## WSi [P4/nmm], (100) surface, 11.0 Å film
HISS results
calculated energy gap: 0.0 eV

## Pb₃S₂Sn₂Te₃ [Cm], (010) face, thickness t = 8.7 Å
HISS+SOC results
calculated energy gap: 1.1 eV

## SSeTe₂Zr₂ [Pm]
rVV10 results
calculated energy gap: 0.0 eV

## BiKSr [P6₃/mmc], (10-10) face, thickness t = 5.1 Å
PBEsol results
calculated energy gap: 0.0 eV

## copper gallium ditelluride, (110)-oriented film, about 8 Å thick, with selenium in place of the outermost tellurium
HSE06 results
calculated energy gap: 1.7 eV

## CSnTaZr [P-3m1], (10-10) face, thickness t = 11.4 Å
HSE12s results
calculated energy gap: 0.0 eV

## NiAs-type IrSn [P6₃/mmc], (100) face, thickness t = 10.0 Å
HSE06 results
calculated energy gap: 0.0 eV

## Cu₂InSc₂ [P4/mbm], (101) face, thickness t = 12.3 Å
HISS results
calculated energy gap: 0.0 eV

## V5GaAl2, (100) film, about 9 Å thick ({110} on the underlying tetragonal axes), with Mg for the outermost Al
HSE06 results
calculated energy gap: 0.0 eV

## indium metal [P6₃/m], (10-10) face, thickness t = 10.1 Å
HSE06 results
calculated energy gap: 0.0 eV
experimental value: bulk In (phase not stated): band gap = 0 eV (a metal, no gap)

## BiN₂SnTi₄ [P-6m2]
PBEsol results
calculated energy gap: 0.0 eV

## CaGeO₆Se [P312], (11-20) face, thickness t = 7.3 Å
PBEsol results
calculated energy gap: 2.0 eV

## CaCuLaNi [Amm2], (010) face, thickness t = 3.9 Å
MS0 results
calculated energy gap: 0.0 eV

## Hf₄S₈Se₂V [Cm]
HISS results
calculated energy gap: 1.2 eV

## GaY₃Zn₂ [P4/mmm], (110) face, thickness t = 7.5 Å
WC results
calculated energy gap: 0.0 eV

## CuSr₂ [C2/m]
HSE06 results
calculated energy gap: 0.0 eV

## BaBi₂Mn₂ [I4/mmm], (101) face, thickness t = 4.3 Å
HSEsol results
remark: not the ground state
calculated energy gap: 0.0 eV

## Mg2PtSn [P63/mmc], (0001) surface, 8.4 Å film
HSE06 results
calculated energy gap: 0.0 eV

## double perovskite Ca₂O₆SbSc, (010) face, thickness t = 5.6 Å
LDA results
calculated energy gap: 2.6 eV

## HfInPt₉Ti [I4/mmm]
OFR2 results
calculated energy gap: 0.0 eV

## MgYAlGe2 [P3m1]
r²SCAN+SOC results
calculated energy gap: 0.0 eV

## Ca₂O₃Sr [P-3m1]
optB86b-vdW results
calculated energy gap: 3.4 eV

## MoPt2 [Immm]
PBEsol results
calculated energy gap: 0.0 eV

## Na2TcI6 [R-3], sheet, 3 layers
HSE06 results
calculated energy gap: 0.0 eV